First-principles data

At the DFT (r2SCAN) level, the W2N (fcc metal with ordered N in half of its octahedral holes)(001) / hcp Ru(0001) junction (listed from the bottom up, matched at 5:15 surface cells, strained by up to 1.8%, each crystal's close-packed rows turned from the last one's by 4°) (remark: an idealized interface) shows an interlayer spacing (between the lower W2N and the upper Ru) of 2.32 Å, a minimum interatomic distance d<sub>min</sub>(N–Ru) from the lower W<sub>2</sub>N slab to the upper Ru slab of 2.20 Å and a minimum interatomic distance d<sub>min</sub>(W–Ru) from the lower W<sub>2</sub>N slab to the upper Ru slab of 2.47 Å.